CsGaSe2 (C2/c) was studied in SOGGA, where its ΔH_f equals -0.94 eV per atom.
Mo3Ta (#71) (uniaxially strained by +1% along [001]) was studied in r²SCAN, where its DOS within ~0.2 eV of E_F equals 0.444 states/eV per atom, its Fermi-surface average of v_F equals 7.645 10⁵ m/s, its strain energy E_s equals 1.404 meV atom⁻¹ and its uniaxial stress σ (positive in tension) equals 2.769 GPa.
ordered WS0.5Se1.5 (#156) was studied in HSE06+D3(BJ), where its calculated E_g equals 1.42 eV.
Within GGA-PBEsol, AlBiB2O6 (#5) (shear strain of +3.38% between the [100] and [010] directions) (remark: doubtful) is found to have a harmonic average of the effective mass of holes over crystal directions of 2.041 m_0.
In4Ta2Sc (#139) was studied in r²SCAN, where its V/N equals 21.1 A^3/atom.
Within GGA-PBEsol, Zr2Pr2O5S2 (#139) (under 5 GPa) is found to have a net magnetization of 0.36 μB per atom.
Within r2SCAN+rVV10, Fe3PdPt2 (#156) (remark: doubtful: it includes the strain energy of another functional's geometry) is found to have a ΔH_f of -0.11 eV per atom.
Within TASK, Al2Te2S3 (C2/m) (remark: doubtful) is found to have a conduction-band effective mass of 0.71 m_0.